Calculated properties

Compound & Symmetry & System & Theory & Remark & Result \\
\hline
MnCu3 & Cmmm & - & PBEsol & not the ground state & density of states within about 0.2 eV of the Fermi level 0.468 states/eV per atom; mean Fermi velocity 4.335 10⁵ m/s; spin polarisation near the Fermi level -30.93 %; largest spin moment on one atom 3.253 μB \\
TiNbRu2 & P4/mmm & - & AM05 & - & density of states within about 0.2 eV of the Fermi level 0.738 states/eV per atom; mean Fermi velocity 3.585 10⁵ m/s \\
Ge₇Sn & Cm & - & PBE+D3 & doubtful & density of states within about 0.2 eV of the Fermi level 0.042 states/eV per atom \\
SnGe & P63mc & +1.2% uniaxial strain along [0001] & PW91 & - & density of states within about 0.2 eV of the Fermi level 0.048 states/eV per atom; energy relative to the unstrained cell 1.289 meV/atom; uniaxial stress, positive in tension 1.152 GPa \\
body-centered cubic Ta & - & - & LDA & - & density of states within about 0.2 eV of the Fermi level 1.290 states/eV per atom; mean Fermi velocity 6.327 10⁵ m/s \\
Sn₂GeSi & Pmm2 & +2% biaxial (001) strain at constant perpendicular cell length & PBE & doubtful & density of states within about 0.2 eV of the Fermi level 0.063 states/eV per atom \\
ZrTaNb2N4 & P3m1 & - & PBEsol & - & density of states within about 0.2 eV of the Fermi level 0.204 states/eV per atom \\
CoMo & R-3m & - & PBEsol & not the ground state & density of states within about 0.2 eV of the Fermi level 1.193 states/eV per atom; mean Fermi velocity 4.292 10⁵ m/s; largest spin moment on one atom 0.397 μB \\
Co₂P & Fm3̄m & - & PBEsol & - & density of states within about 0.2 eV of the Fermi level 0.509 states/eV per atom; mean Fermi velocity 5.014 10⁵ m/s \\
ZnCuMgO₃ & P3m1 & fixed MgCdZnO₃ cell & PBEsol & - & density of states within about 0.2 eV of the Fermi level 0.572 states/eV per atom; spin polarisation near the Fermi level -54.47 %; shear modulus (Hill average) 38.50 GPa; Young's modulus (Hill average) 98.43 GPa; elastic constant C11 148.1 GPa; elastic constant C12 55.07 GPa \\
Ti2RuCu & P4mm & - & PBEsol & - & density of states within about 0.2 eV of the Fermi level 0.920 states/eV per atom; mean Fermi velocity 2.752 10⁵ m/s; Drude plasma energy (mean over directions) 4.084 eV; Drude plasma energy (in the basal plane) 3.902 eV; Drude plasma energy (along c) 4.426 eV; resistivity times mean free path, ρλ (mean over directions) 9.782 10⁻¹⁶ Ω m² \\
SnAgCoMn & F4̄3m & - & WC & - & density of states within about 0.2 eV of the Fermi level 0.800 states/eV per atom; mean Fermi velocity 3.718 10⁵ m/s; spin polarisation near the Fermi level -38.00 %; largest spin moment on one atom 3.402 μB \\
TaWSe₂Te₂ & P3m1 & - & MS2 & - & density of states within about 0.2 eV of the Fermi level 0.520 states/eV per atom \\
η-InCu₂ & P6₃/mmc & - & revPBE & - & density of states within about 0.2 eV of the Fermi level 0.180 states/eV per atom \\
CuRu₃ & Pmm2 & - & LDA & - & density of states within about 0.2 eV of the Fermi level 1.141 states/eV per atom; mean Fermi velocity 2.980 10⁵ m/s \\
NiCoO₃ & R3̄ & -4.5% biaxial (0001) strain at constant perpendicular cell length & PBEsol & - & density of states within about 0.2 eV of the Fermi level 0.423 states/eV per atom; spin polarisation near the Fermi level 73.14 %; largest spin moment on one atom 0.680 μB; mean in-plane stress, positive in tension -33.87 GPa \\
cubic perovskite BaRuO3 & Pm-3m & - & r2SCAN & doubtful & density of states within about 0.2 eV of the Fermi level 0.246 states/eV per atom; largest spin moment on one atom 1.578 μB \\
CoCuLaGe₂ & I4̄m2 & - & LDA & - & density of states within about 0.2 eV of the Fermi level 0.769 states/eV per atom; spin polarisation near the Fermi level -30.74 %; largest spin moment on one atom 0.669 μB \\
AlBCS & P3m1 & - & r2SCAN+rVV10 & - & density of states within about 0.2 eV of the Fermi level 0.268 states/eV per atom; mean Fermi velocity 6.894 10⁵ m/s \\
Mn2NiAuSb2 & R3m & - & WC & - & density of states within about 0.2 eV of the Fermi level 0.291 states/eV per atom; spin polarisation near the Fermi level 22.93 %; largest spin moment on one atom 3.904 μB \\
BeHg₂MgO₄ & Pmmm & at 3 GPa & PBE & - & density of states within about 0.2 eV of the Fermi level 0.148 states/eV per atom \\
TlMn₂V & Fm3̄m & fixed VMn₂Al cell & BLYP & doubtful & density of states within about 0.2 eV of the Fermi level 0.843 states/eV per atom; mean Fermi velocity 1.847 10⁵ m/s; spin polarisation near the Fermi level -82.46 %; largest spin moment on one atom 1.321 μB \\
WSnPtS₆ & P3m1 & - & PBE & - & density of states within about 0.2 eV of the Fermi level 0.160 states/eV per atom \\
Hg2O & Pn-3m & on the lattice of Ag2O & WC & - & density of states within about 0.2 eV of the Fermi level 0.211 states/eV per atom \\
Cu₅Pt & Cmmm & uniaxial [001] strain of +2% & PBEsol & - & density of states within about 0.2 eV of the Fermi level 0.319 states/eV per atom; energy relative to the unstrained cell 1.622 meV/atom; uniaxial stress, positive in tension 2.148 GPa \\
CrCoAs & P4/nmm & +3% biaxial strain in the (001) plane & LDA & - & density of states within about 0.2 eV of the Fermi level 1.160 states/eV per atom; spin polarisation near the Fermi level 62.63 %; largest spin moment on one atom 1.845 μB; energy relative to the unstrained cell 23.64 meV/atom; mean in-plane stress, positive in tension 9.620 GPa \\
1T-NbSe₂ & - & (0001) in-plane biaxial strain of -1% & rev-vdW-DF2 & - & density of states within about 0.2 eV of the Fermi level 0.570 states/eV per atom; mean Fermi velocity 4.931 10⁵ m/s; energy relative to the unstrained cell 1.806 meV/atom; mean in-plane stress, positive in tension -1.585 GPa \\
CrMoN2 & Pmm2 & - & r2SCAN+rVV10 & - & density of states within about 0.2 eV of the Fermi level 0.611 states/eV per atom \\
Sr3Ti3In2C2 & P-4m2 & on the lattice of Sr3Hf3In2C2 & PBEsol & - & density of states within about 0.2 eV of the Fermi level 0.678 states/eV per atom \\
SiPb & I4̄m2 & - & LDA & - & density of states within about 0.2 eV of the Fermi level 0.466 states/eV per atom; mean Fermi velocity 11.92 10⁵ m/s \\
GeIn2S2Te2 & Imm2 & on the lattice of GeBi2S2Te2 & PBE & - & density of states within about 0.2 eV of the Fermi level 0.361 states/eV per atom \\
fluorite-type CoSi₂ & - & - & PBE & - & density of states within about 0.2 eV of the Fermi level 0.349 states/eV per atom; mean Fermi velocity 7.431 10⁵ m/s \\